Calculated properties

We ran rigid-ion Morse (force field) on ZnSiO3 (R3c) and found that its bulk modulus is 190 GPa. When ZnSiO3 (high-pressure P21/c clinopyroxene) is measured, the bulk modulus is 68 GPa (high-pressure phase, K0 referred to zero pressure).

We ran PET-OMAD-S (machine-learned potential) on BaSrMgZnSi2 (Pmm2) (superlattice period 1 + 1) and found that its bulk modulus is 42 GPa.

When NbVFe (P4/mmm) (superlattice period 1 + 1) is calculated with LDA, the bulk modulus is 229 GPa.

We ran r2SCAN on AlSe (Fm-3m) and found that its bulk modulus is 69 GPa.

We ran PET-OMAD-S (machine-learned potential) on Mo2SiP (P21/c) (superlattice period 2 + 2) and found that its bulk modulus is 202 GPa.

When ZrTiCl4Br4 (P2) (superlattice period 1 + 1) is calculated with PET-MAD-S 1.6+D3(BJ) (machine-learned potential), the bulk modulus is 14 GPa.

When La2NiCuAs2 (P-6m2) is calculated with HSE06, the bulk modulus is 95 GPa.

We ran SevenNet-l3i5 (machine-learned potential) on ZrNi2SiGe (P4/mmm) (2 + 2 superlattice) and found that its bulk modulus is 157 GPa.